Calculated properties

platinum nickel sulfide Pt$_3$NiS$_4$ in Pmmm, (110) surface, slab thickness = 6.0 Å / DFT (PBE) / E$_{vac}$ − E$_{VBM}$: 5.44 eV